DFT results

Task: estimate the HSEsol result for NiRh7Pd2 (C2).
Answer: density of states within about 0.4 eV of the Fermi level 0.632 states/eV per atom, spin polarisation near the Fermi level -40.96 % and largest spin moment on one atom 1.450 μB

Task: estimate the r²SCAN result for the point defect Sb_{Sn} (site 2 of 3) in ordered Sn₀.₃Ge₀.₄Si₀.₃ (Imm2) (1 of 9 replaced).
Answer: lattice constant a 4.159 Å, lattice constant b 4.159 Å, lattice constant c 29.53 Å, mean distance from the doped site to its 4 nearest neighbours 2.634 Å and change in volume per atom 0.527 %

Task: estimate the rVV10 result for the neutral point defect Hᵢ in Sr₂TeBr₂ (R3̄m) (calculated in a cell of 35 atoms).
Answer: net spin moment of the cell 1 μB and largest spin moment on one atom 0.302 μB

Q: What does PBEsol+DMFT give for a (001) slab of NaMoF₆ (Fm3̄m) (t_film = 8.4 Å)?
A: The largest lasting moment of a d shell in the paramagnet is 0.914 μB and the largest instantaneous moment of a d shell is 1.489 μB.

Task: estimate the r²SCAN result for a (010) slab of ordered Cd₀.₈Hg₀.₂Te (Cm) (t_film = 6.9 Å).
Answer: electron affinity 3.7 eV

Q: What does r2SCAN+rVV10 give for the (101) surface of Y5Ag (P4/mmm) (13.6 Å film)?
A: The calculated band gap is 0.0 eV.

Task: estimate the PET-OMat-S (machine-learned potential) result for Ba₂GeTe₄ (P2₁/m).
Answer: elastic Debye temperature 120.7 K

Q: What does r2SCAN-L give for Sn₃CuAg₂ (R3̄c) (remark: doubtful: it includes the strain energy of another functional's geometry)?
A: The energy of mixing from SnCu and SnAg in the P63/mmc structure is 29.89 meV/atom.